Simulation summary

- RbUIrO6 (Imma): DFT (r2SCAN) per-atom electron population of the occupied Ir(5d) states 6.2, occupied Ir 5d band center relative to the valence band maximum -4.59 eV, per-atom electron population of the occupied O(2p) states 4.7, occupied O 2p band center relative to the valence band maximum -3.46 eV
- Zr3NiPtAuZn3 (P-6): DFT (r2SCAN) per-atom electron population of the occupied Au(5d) states 9.6, occupied Au 5d band centre relative to EF -5.38 eV, per-atom electron population of the occupied Zn(3d) states 9.9, occupied Zn 3d band centre relative to EF -7.37 eV
- TiTa8W2 (C2/m): DFT (r2SCAN) per-atom electron population of the occupied Ti(3d) states 2.8, occupied Ti 3d band centre relative to EF -1.28 eV, per-atom electron population of the occupied Ta(5d) states 4.0, occupied Ta 5d band centre relative to EF -1.85 eV, per-atom electron population of the occupied W(5d) states 5.1, occupied W 5d band centre relative to EF -2.02 eV
- HfNb2Si2 (P4/mbm): DFT (r2SCAN) per-atom electron population of the occupied Hf(5d) states 3.0, occupied Hf 5d band centre relative to EF -2.53 eV, per-atom electron population of the occupied Nb(4d) states 4.5, occupied Nb 4d band centre relative to EF -2.70 eV, per-atom electron population of the occupied Si(3p) states 2.8, occupied Si 3p band centre relative to EF -4.06 eV
- InBS2 (R-3m): DFT (r2SCAN) per-atom electron population of the occupied In(5s) states 1.8, occupied In 5s band center relative to the valence band maximum -2.69 eV, per-atom electron population of the occupied In(5p) states 1.0, per-atom electron population of the occupied B(2p) states 2.3, per-atom electron population of the occupied S(3p) states 4.3, occupied S 3p band center relative to the valence band maximum -3.21 eV
- ScTiIr2 (P4/mmm): DFT (r2SCAN) per-atom electron population of the occupied Sc(3d) states 1.9, occupied Sc 3d band centre relative to EF -3.48 eV, per-atom electron population of the occupied Ti(3d) states 2.8, occupied Ti 3d band centre relative to EF -3.05 eV, per-atom electron population of the occupied Ir(5d) states 8.0, occupied Ir 5d band centre relative to EF -3.56 eV
- schoenite (K2Mg(SO4)2·6H2O): DFT (r2SCAN) per-atom electron population of the occupied K(3p) states 6.0, occupied K 3p band center relative to the valence band maximum -10.95 eV, per-atom electron population of the occupied H(1s) states 0.4, occupied H 1s band center relative to the valence band maximum -6.72 eV, per-atom electron population of the occupied S(3p) states 1.2, occupied S 3p band center relative to the valence band maximum -5.52 eV
- CaLa2Ni4In2 (C2/m): DFT (r2SCAN) per-atom electron population of the occupied In(5s) states 1.3, occupied In 5s band centre relative to EF -6.12 eV, per-atom electron population of the occupied In(5p) states 2.5, occupied In 5p band centre relative to EF -2.41 eV